Simulation summary

formula & symmetry & experiment & method & result \\
\hline
Sr5Sb2O2 & #55 & - & r2SCAN+rVV10 & electron density-of-states effective mass 0.43 m0; lightest principal electron mass 0.31 m0; largest principal value of the conduction-band effective mass tensor 0.83 m0; energy separation to the next conduction band at the CBM 0.13 eV; hole DOS mass 0.55 m0; m_h* along the lightest direction 0.15 m0 \\
KMn2AuAs2 & #107 & - & r2SCAN+rVV10 & electron density-of-states effective mass 0.50 m0; lightest principal electron mass 0.31 m0; largest principal value of the conduction-band effective mass tensor 1.47 m0; energy separation to the next conduction band at the CBM 1.17 eV; hole DOS mass 0.71 m0; m_h* along the lightest direction 0.34 m0 \\
K3Sn2GeSb3 & #156 & - & r2SCAN+rVV10 & electron density-of-states effective mass 0.20 m0; lightest principal electron mass 0.10 m0; largest principal value of the conduction-band effective mass tensor 1.30 m0; energy separation to the next conduction band at the CBM 0.96 eV; hole DOS mass 1.08 m0; m_h* along the lightest direction 0.16 m0 \\
InSb2S4I & #12 & - & r2SCAN+rVV10 & electron density-of-states effective mass 1.10 m0; lightest principal electron mass 0.17 m0; largest principal value of the conduction-band effective mass tensor 5.15 m0; energy separation to the next conduction band at the CBM 0.45 eV; hole DOS mass 2.88 m0; m_h* along the lightest direction 1.16 m0 \\
trigonal Tl2MoO4 & - & - & DFT-r2SCAN & electron density-of-states effective mass 5.59 m0; lightest principal electron mass 1.42 m0; largest principal value of the conduction-band effective mass tensor 2.88 m0; energy separation to the next conduction band at the CBM 0.52 eV; hole DOS mass 4.08 m0; m_h* along the lightest direction 1.49 m0 \\
SrSnS2 & Fd-3m & - & DFT-r2SCAN & electron density-of-states effective mass 1.02 m0; lightest principal electron mass 0.38 m0; largest principal value of the conduction-band effective mass tensor 0.38 m0; energy separation to the next conduction band at the CBM 0.69 eV; hole DOS mass 1.65 m0; m_h* along the lightest direction 0.71 m0 \\
α-Hg3S2Cl2 & - & - & DFT-r2SCAN & electron density-of-states effective mass 0.371 m0; lightest principal electron mass 0.379 m0; largest principal value of the conduction-band effective mass tensor 0.379 m0; energy separation to the next conduction band at the CBM 0.88 eV; hole DOS mass 8.531 m0; m_h* along the lightest direction 2.605 m0 \\
PbGe2O5 & #15 & - & DFT-r2SCAN & electron density-of-states effective mass 1.35 m0; lightest principal electron mass 0.70 m0; largest principal value of the conduction-band effective mass tensor 2.55 m0; energy separation to the next conduction band at the CBM 1.32 eV; hole DOS mass 1.66 m0; m_h* along the lightest direction 0.87 m0 \\
Ba2Ge & #62 & - & r2SCAN+rVV10 & electron density-of-states effective mass 0.323 m0; lightest principal electron mass 0.216 m0; largest principal value of the conduction-band effective mass tensor 0.754 m0; energy separation to the next conduction band at the CBM 0.74 eV; hole DOS mass 0.679 m0; m_h* along the lightest direction 0.21 m0 \\
CaMgCdN2 & P3m1 & - & DFT-r2SCAN & electron density-of-states effective mass 0.16 m0; lightest principal electron mass 0.12 m0; largest principal value of the conduction-band effective mass tensor 0.19 m0; energy separation to the next conduction band at the CBM 4.00 eV; hole DOS mass 2.50 m0; m_h* along the lightest direction 1.32 m0 \\
TlIn3I2Br2 & Pmm2 & - & r2SCAN+rVV10 & electron density-of-states effective mass 0.42 m0; lightest principal electron mass 0.17 m0; largest principal value of the conduction-band effective mass tensor 0.43 m0; energy separation to the next conduction band at the CBM 0.76 eV; hole DOS mass 0.80 m0; m_h* along the lightest direction 0.15 m0 \\
layered LiNbO2 & - & - & DFT-r2SCAN & electron density-of-states effective mass 5.53 m0; lightest principal electron mass 2.08 m0; largest principal value of the conduction-band effective mass tensor 6.85 m0; energy separation to the next conduction band at the CBM 0.00 eV; hole DOS mass 0.81 m0; m_h* along the lightest direction 0.54 m0 \\
AgI & #63 & AgI (phase not stated): electron mass = 0.53 m_e (weighted average over directions) & r2SCAN+rVV10 & electron density-of-states effective mass 1.31 m0; lightest principal electron mass 0.32 m0; largest principal value of the conduction-band effective mass tensor 2.81 m0; energy separation to the next conduction band at the CBM 0.51 eV; hole DOS mass 1.65 m0; m_h* along the lightest direction 0.26 m0 \\
RbI2Cl & #160 & - & r2SCAN+rVV10 & electron density-of-states effective mass 1.99 m0; lightest principal electron mass 0.45 m0; largest principal value of the conduction-band effective mass tensor 2.60 m0; energy separation to the next conduction band at the CBM 3.43 eV; hole DOS mass 3.60 m0; m_h* along the lightest direction 0.90 m0 \\
SiH & Pnma & - & r2SCAN+D4 & electron density-of-states effective mass 0.49 m0; minimum energy separation to the next conduction band for states near the CBM 0.35 eV; lightest principal electron mass 0.14 m0; largest principal value of the conduction-band effective mass tensor 1.22 m0; energy separation to the next conduction band at the CBM 0.45 eV; hole DOS mass 1.91 m0 \\
BaCd2As2 & #194 & - & r2SCAN+rVV10 & electron density-of-states effective mass 0.13 m0; lightest principal electron mass 0.11 m0; largest principal value of the conduction-band effective mass tensor 0.14 m0; energy separation to the next conduction band at the CBM 0.04 eV; hole DOS mass 0.32 m0; m_h* along the lightest direction 0.06 m0 \\